compound	space group	case	method	result
tetragonal Be1 Co4 Si1 Ti2	I41/amd	-	DFT (r2SCAN)	mass per unit volume 6.79 g/cm^3; decomposition energy (negative if stable) -3 meV/atom; cohesion energy 5.10 eV per atom; electronic DOS g(EF) 0.25 per eV per atom
orthorhombic Ba5 Cs1 Nb2 O18 Ta4	Pmmm	wavelength: 633, thickness: 10	DFT-PBEsol	polarization-dependent reflectance difference (633 nm) 19 points; redness minus yellowness (a* − b*) 51